DFT results

r2SCAN gives the (001) facet of alpha-aluminum (film thickness 6.1 Å) a work function of 4.45 eV. When it is measured, the work function is 4.41 eV (fcc, (001) face).
PBEsol gives a (111) thin film of CuNi3 (~8 Å thick, outermost Cu replaced by Co) a work function of 5.24 eV.
optB86b-vdW gives the (100) facet of D0a NbNi3 (film thickness 8.4 Å) a work function of 4.94 eV.
WC gives the (10-11) facet of rhombohedral dimolybdenum nitride (R-3m) (film thickness 4.9 Å) a work function of 4.00 eV. Experiment gives Mo2N (phase not stated) a work function of 5.33 eV.
PBE predicts that the (111) surface of Au3Cd (Pm-3m) (9.7 Å film) has a work function of 4.83 eV.
PBE gives the (110) surface of TiNi2Al (Fm-3m) (8.3 Å film) a work function of 4.23 eV.
PBE gives the (001) surface of Ni (Fm-3m) (8.8 Å film) a work function of 4.91 eV. In experiments on it, the work function is 5.22 eV ((001) face).
LDA gives a sheet of ZrTiTe2Se2 a work function of 5.33 eV.
PBEsol predicts that the (110) facet of rock-salt titanium nitride (Fm-3m) (film thickness 7.5 Å) has a work function of 3.13 eV. When TiN (Fm-3m) is measured, the work function is 3.74 eV.
SCAN gives a Cl_Se center (6-fold site) in a sheet of bismuth(III) selenide (+1% in-plane biaxial strain, 8.33% Cl doping) a work function of 4.63 eV.
BLYP predicts that the (100) facet of orthorhombic lanthanum ditelluride (Pma2) (film thickness 20.3 Å) has a work function of 4.19 eV.
PBE predicts that the (0001) facet of β-tin nitride (film thickness 5.2 Å) has a work function of 5.68 eV.
PBE predicts that the (110) surface of Ti2CN (P4/mmm) (8.6 Å film) has a work function of 3.50 eV.
r²SCAN+D3(BJ) predicts that an atomically thin sheet of rhombohedral TiSnTaS6 (R3) (1-layer) (remark: doubtful) has a work function of 5.68 eV.
r2SCAN gives the (11-20) facet of trigonal ZrTiNbN3 (P3m1) (film thickness 9.3 Å) a work function of 2.91 eV.
r²SCAN+rVV10 predicts that the (001) facet of ε-dititanium nitride (film thickness 4.5 Å) has a work function of 3.52 eV.
LDA gives the (110) facet of rock-salt scandium nitride (film thickness 8.0 Å) a work function of 3.56 eV.
PBEsol gives the (001) facet of orthorhombic distrontium cuprate (Immm) (film thickness 6.3 Å) a work function of 2.11 eV.
PBE gives the (010) facet of orthorhombic PtNiSi2 (Pmc2_1) (film thickness 17.6 Å) a work function of 4.70 eV.
r2SCAN gives the (101) facet of tetragonal Ni2TlS2 (I4/mmm) (film thickness 10.7 Å) a work function of 4.93 eV.
PBE+D3(BJ) gives an atomically thin sheet of monoclinic ordered Ta0.5Nb0.5S0.25Se1.75 (Cm) (2 monolayers) (remark: doubtful) a work function of 4.87 eV.
PBE gives a (0001) film of ReFe3 (about 10 Å thick ({0001} on the underlying hexagonal axes), with Ru for the outermost Fe) (remark: doubtful) a work function of 5.18 eV.
PBEsol gives the (100) facet of monoclinic ordered Sn0.4Ge0.6 (C2/m) (H-terminated 18.7 Å slab) a work function of 4.42 eV.
PBEsol gives the (010) surface of WMoSi4 (P21/m) (6.8 Å film) a work function of 4.34 eV.